crystal & space group & theory & mean longitudinal polar phonon [meV] \\
\hline
strontium indium selenide SrIn$_{2}$Se$_{4}$ & No. 66 & r²SCAN+rVV10 and r²SCAN & 24 \\